Computed values

baddeleyite-type HfO2, Nb-for-Hf substitution, defect charge of +1 by DFT (r2SCAN) (remark: such values missed their lab check, which had only other elements; the frozen core may make Hf's shifts 10 to 20% too large) => Hf 4f XPS binding energy shift from the pristine host (initial-state approximation, one atom 3.3 Å away from the defect center) 0.27 eV, initial-state Hf 4f BE shift vs. pristine bulk (one atom at 3.4 Å from the defect center, lower-valued of 2 distinct environments there) 0.18 eV, initial-state Hf 4f core-level binding energy shift relative to the pristine crystal, averaged over 2 atoms at 3.4 Å from the defect center (higher value of 2 inequivalent site types at that distance) 0.25 eV, initial-state contribution to the Hf 4f XPS binding-energy shift from the pristine crystal, averaged over 2 atoms 3.5 Å from the defect centre 0.17 eV, Hf 4f XPS binding energy shift from the pristine host (initial-state approximation, one atom 3.6 Å away from the defect center) 0.19 eV, Hf 4f XPS binding energy shift from the pristine host (initial-state approximation, one atom 3.9 Å away from the defect center) 0.31 eV
ordered Hf0.5Zr0.5O2 [Pc], H in an interstitial position adjacent to an O vacancy, polar orthorhombic phase, alternating Hf/Zr (001) layers, charge state -1, O site coordinated by 2 Hf (2.13–2.25 Å) and 2 Zr (2.13–2.26 Å) by DFT (r2SCAN) (remark: such values missed their lab check, which had only other elements; the frozen core may make Hf's shifts 10 to 20% too large) => Hf 4f XPS binding energy shift from the pristine host (initial-state approximation, one atom 2.1 Å away from the defect center) -0.36 eV, Hf 4f XPS binding energy shift from the pristine host (initial-state approximation, one atom 2.6 Å away from the defect center) -0.66 eV
HfSiO4 [I41/amd], vacancy of O next to a vacancy of Si, charge -2 by DFT (r2SCAN) (remark: such values missed their lab check, which had only other elements; the frozen core may make Hf's shifts 10 to 20% too large) => Hf 4f XPS binding energy shift from the pristine host (initial-state approximation, one atom 2.6 Å away from the defect center) -1.01 eV, Hf 4f XPS binding energy shift from the pristine host (initial-state approximation, one atom 3.0 Å away from the defect center) -0.03 eV, Hf 4f XPS binding energy shift from the pristine host (initial-state approximation, one atom 3.2 Å away from the defect center) -1.59 eV, initial-state contribution to the Hf 4f XPS binding-energy shift from the pristine crystal, averaged over 2 atoms 3.8 Å from the defect centre -1.38 eV